{"compound": "SiO2/strained-Si0.75Ge0.25(001) (in-plane lattice constant of Si)", "system": "Si atom (bonded to 3 Si at 2.35 to 2.55 Å and 1 Ge at 2.47 Å; 2.1 Å from the defect's centre; 7.8 Å into the Si0.75Ge0.25 from the interface) at a Si vacancy (charge -2; 8.9 Å into the Si0.75Ge0.25 from the interface) in a stack", "method": "PBEsol ΔSCF on HSE06 geometries", "remark": "atoms' shifts narrowly missed their lab check; one small model of the interface; the alloy is an ordered stand-in; the frozen core made Si's shifts 12% too large in test molecules", "core-level Si 2p binding-energy shift (relative to the same atom without the defect) [eV]": -0.73, "initial-state part of the Si 2p shift (relative to the same atom without the defect) [eV]": -0.58, "final-state (screening) part of the Si 2p shift (relative to the same atom without the defect) [eV]": -0.15}